ωB97X-D3(BJ) predicts that the gas-phase abstraction Rh(Me-amd)(CO)2 + H → Rh(CH3NC(CH2)NCH3)(CO)2 + H2 (Me-amd: N,N'-dimethylacetamidinate) has a reaction entropy at 298 K and 1 bar of 14.0 J/(mol K).

LAK on r²SCAN geometries predicts that a Zn atom (bonded to 4 O; to 5 O without the defect; 3.08 Å from the defect) at an O vacancy holding two H (charge +2; as one H on metal and a hydroxyl; the missing O was bonded to 4 Zn; nearest metals Zn at 1.9 Å, Zn at 1.9 Å, Zn at 2.0 Å, Zn at 2.0 Å and Ga at 3.6 Å) in amorphous In-Ga-Zn oxide (In:Ga:Zn = 5:1:6) (remark: such values missed their lab check; a learned potential made the glass) has a quadrupole coupling C_Q of ⁶⁷Zn of 33.4 MHz.

r2SCAN gives an O atom (bonded to 1 In and 2 Ga; 2.69 Å from the defect) at interstitial H (charge -1; as H on metal; nearest metals Ga at 1.6 Å, In at 1.9 Å, Ga at 2.9 Å, In at 3.3 Å and Ga at 3.4 Å) in amorphous In-Ga-Zn-O (In:Ga:Zn = 2:3:1) (remark: such values missed their lab check; a learned potential made the glass; usually not the lowest form at this charge; includes a lasting rearrangement of the glass) a quadrupole coupling C_Q of ¹⁷O of 5.49 MHz and a field-gradient asymmetry η of 0.41.

r2SCAN predicts that Si diffusion by exchange with a vacancy in Ni2Al3 (space group No. 164) (replacing nickel, with a nickel-site vacancy as its partner) (remark: this method missed its lab check; the whole cell distorts, so it may depend on the cell's size; an upper bound) has an activation energy of diffusion at a fixed vacancy concentration of 2.78 eV.

PBEsol gives CuI (space group F-43m) (in tension along [100], other stresses relaxed) (remark: the same calculation in r2SCAN missed its lab check; in r2SCAN an instability sets in before the peak) an ideal tensile strength (first peak of the true stress) of 16.0 GPa.

HSE06 on r²SCAN+rVV10 geometries predicts that zinc- and tungsten-codoped wurtzite AlN, with 12.5% and 4.17% of cation sites occupied, respectively (zero stress, single Al40Zn6W2N48 SQS, homogeneous polarization switching via the nonpolar h-BN-like phase) (remark: not checked against measurements) has a switching barrier of 188.0 meV per formula unit.

HSE06 ΔSCF on r²SCAN+rVV10 geometries gives an N atom (in C8H24HfN4; bonded to 2 C and Hf; one of 3 alike) of reacted Hf(NMe2)4 (turned into C8H24ClHfN4 (with Cl from the slab, on Si)) on dimerized (100) surface of Si0.5Ge0.5 with (2×1) periodicity and one chlorine atom adsorbed on each dimer atom (coverage 0.82 × 10¹⁴ cm⁻²) (remark: not checked against measurements; one random arrangement of the alloy; other products may be lower) a core-level N 1s binding-energy shift (relative to N bonded to 2 C and Hf in gaseous Hf(NMe2)4) of -0.20 eV.

r²SCAN ΔSCF on r²SCAN+rVV10 geometries gives a C atom (in C12H14Y; bonded to 3 H and C; one of 2 alike) of the adsorbed product of the step O-H* + Y(MeCp)3 → O-Y(MeCp)2* + MeCpH on α-cristobalite SiO2(101) with 4.9 single silanols per nm² (coverage 0.61 per nm²) (remark: not checked against measurements; the product may have lower forms) a core-level C 1s binding-energy shift (relative to C bonded to 3 H and C in gaseous Y(MeCp)3) of -0.54 eV, an initial-state part of the C 1s shift (relative to C bonded to 3 H and C in gaseous Y(MeCp)3) of -0.04 eV and a final-state (screening) part of the C 1s shift (relative to C bonded to 3 H and C in gaseous Y(MeCp)3) of -0.50 eV.

r2SCAN gives a Ga atom (bonded to 4 O; 3.68 Å from the defect) at interstitial H (charge +1; as a hydroxyl; nearest metals Ga at 2.4 Å, Ga at 2.6 Å, Zn at 2.6 Å, Ga at 2.6 Å and Zn at 3.2 Å) in amorphous Ga-Zn oxide (Ga:Zn = 2:1) (remark: such values missed their lab check; a learned potential made the glass) a quadrupole coupling C_Q of ⁷¹Ga of 12.3 MHz and a field-gradient asymmetry η of 0.66.

transition-state theory with Eckart tunneling on PBE0-D3(BJ)//ωB97X-D3(BJ) gives the vapor-phase ligand metathesis of WCl5 with GeH4 giving WHCl4 and GeH3Cl (remark: not checked against measurements; strong spin-orbit coupling is left out) a log10 of the rate constant in cm³ molecule⁻¹ s⁻¹ (100 °C, high-pressure limit) of -22.8, a log10 of the rate constant in cm³ molecule⁻¹ s⁻¹ (200 °C, high-pressure limit) of -20.8, a log10 of the rate constant in cm³ molecule⁻¹ s⁻¹ (300 °C, high-pressure limit) of -19.4 and a log10 of the rate constant in cm³ molecule⁻¹ s⁻¹ (400 °C, high-pressure limit) of -18.4.

r²SCAN+rVV10 predicts that Zn_2 cluster on β-Si3N4(10-10) with 4.5 NH2 and 4.5 NH groups per nm² (lowest-energy 3D or upright configuration) has a shortest Zn-Zn distance within the cluster of 2.81 Å, a shortest distance to a surface H atom of 2.82 Å, a net Bader charge on the cluster of 0.02 e, a net Hirshfeld spin moment on the cluster of 0.0 μB and an adhesion energy against the free cluster frozen in this shape (positive if bound) of 0.39 eV.

r²SCAN+rVV10 predicts that the reaction Cr(acac)* + F* + Sn(acac)2(g) → Cr(acac)2* + SnF(acac)(g) at a top Cr atom (originally bonded to 5 F) on CrF3(01-12) at its fivefold site (surface unit cell of 1.27 nm²) (remark: not checked against measurements; a state may be metastable; crowded by its periodic images) has a reaction energy of the ligand's uptake of -0.74 eV.

RPBE//rev-vdW-DF2 gives MoBr4* + H* → MoBr3* + HBr* on the Mo/N-terminated β-Mo2N(001) surface (remark: the program warned about an electronic state; close to its periodic image, so may depend on the cell's size; a much lower path may exist; the path's real top is probably higher; probably too high; only an estimate, as no saddle converged; a reactant or product has no intact minimum) an activation barrier from the separately adsorbed reactants of 2.79 eV.

LC-ωPBE-D3(BJ)/SMD//B3LYP-D4 gives Si–O bond cleavage in the low-k organosilicate cluster model Si(CH3)2(OH)–OSi(OH)3 by OH⁻ with N(CH3)4⁺ in aqueous solution (associative mechanism, 3 additional explicit waters, preformed etchant complex at 1 mol/L) (remark: this method missed its lab check) a Gibbs energy of the reactant complex relative to the separated reactants (25 °C) of -32.6 kJ/mol, a Gibbs energy of the first transition state relative to the separated reactants (Si-O forms and H transfer, 25 °C) of 49.0 kJ/mol, a Gibbs energy of the intermediate relative to the separated reactants (adduct, 25 °C) of 36.0 kJ/mol, a Gibbs energy of the second transition state relative to the separated reactants (Si-O breaks, 25 °C) of 57.2 kJ/mol and a Gibbs energy of the product complex relative to the separated reactants (25 °C) of -7.7 kJ/mol.

rev-vdW-DF2 predicts that SiH3N(CH3)2 adsorbed on Si-terminated TaSi2(10-12) precovered with 7.9 CH3 per nm² (1.53 nm² cell) (remark: the surface itself rearranges; an adsorbed state may be short-lived; it may split as it lands; the layer has a lower arrangement that the search missed) has a net Bader charge on the adsorbate of 0.01 e, a work function change on adsorption of -0.14 eV and a highest harmonic wavenumber of the adsorbate of 2998 cm-1.

PBEsol gives F at the Σ13 (510)[001] symmetric tilt grain boundary in bcc W (one solute atom per 0.77 nm²) (remark: only its sign in r2SCAN was checked against measurements; the fracture surfaces are metastable) a Rice-Wang change in the work of separation per solute atom (negative if embrittling) (solute at its most stable site on either fracture surface) of -3.46 eV.

r²SCAN with HSE06 band edges predicts that the point defect Nb_La in cubic lanthanum oxide (substitutional on Wyckoff letter d (multiplicity 24), surrounded by 6 oxygen atoms averaging 2.45 Å away) has a highest stable charge of 2 e.

PBEsol gives NbAl3 (niobium trialuminide) (space group No. 139) (D0₂₂-type, tensile strain along [100] with all other stress components relaxed) a true tensile stress (at 1% tensile strain) of 2.13 GPa, a true tensile stress (at 2.5% tensile strain) of 5.25 GPa, a true tensile stress (at 5% tensile strain) of 10.2 GPa, a true tensile stress (at 7.5% tensile strain) of 14.6 GPa, a true tensile stress (at 10% tensile strain) of 18.4 GPa and a true tensile stress (at 12.5% tensile strain) of 21.2 GPa.

LAK + Landauer transport gives interstitial F at the (111) twin boundary in MnP-type NiSi (0.88 solute atoms per nm²) (remark: the same calculation in r2SCAN missed its lab check on pure metals' clean boundaries; may not be converged) a specific resistance added to the clean boundary's of 0.12 fΩ m², a specific resistance of 1.75 fΩ m², a mean electron reflection probability of 51.5 % and a Landauer conductance per area of 0.2944 ×10¹⁵ S/m².

DD-r²SCAN gives the point defect Mg_Al in θ-alumina (aluminum site having 6 oxygen neighbours, mean distance 1.93 Å, excess of spin-up over spin-down worth 2 μB at charge +1 and 1 μB at charge 0) (remark: from an extrapolated curve; such barriers missed their lab check, and real ones can be far lower) a classical capture barrier from the configuration-coordinate curves (hole capture at charge 0) of 0.00 eV and a Marcus capture barrier (hole capture at charge 0) of 0.00 eV.

TASK on r²SCAN geometries gives InAlP2 (P-4m2) with Te on 1.56% of the P sites (3.4×10²⁰ cm⁻³) (ordered alloy, periodic array of neutral dopants, at the undoped r2SCAN lattice, no spin-orbit coupling) (remark: not checked against measurements) a Fermi level above the conduction band edge (undoped host with as many electrons in rigid bands) of 0.064 eV and a density of states at the Fermi level (undoped host with as many electrons in rigid bands) of 2.7e+21 per eV per cm³.

PBEsol on r²SCAN geometries predicts that Be migration by the vacancy mechanism in Nb2N (space group P-31m) (on Nb's site, paired with a vacancy of Nb, rich limits set by the pure elements or spontaneous vacancies, ignoring other compounds) (remark: the same calculation in r2SCAN missed its lab check; diffusion in real samples may be far faster) has an activation energy of diffusion with equilibrium vacancies (Nb-rich) of 5.50 eV and an activation energy of diffusion with equilibrium vacancies (N-rich) of 3.90 eV.

r²SCAN+rVV10//rev-vdW-DF2 predicts that the reaction PCH3* → CH3* + P* on Cu(111) (remark: not checked against measurements) has a reaction energy (each species adsorbed separately) of 0.55 eV.

r2SCAN gives the point defect O_As in zinc-blende aluminum arsenide (charge -1, Cs symmetry, local vibrational mode: the highest of 8) a harmonic wavenumber of 593 cm-1, a harmonic wavenumber (64-site cell, one k-point) of 591 cm-1 and a harmonic wavenumber (¹⁸O in place of ¹⁶O at the defect's O) of 567 cm-1.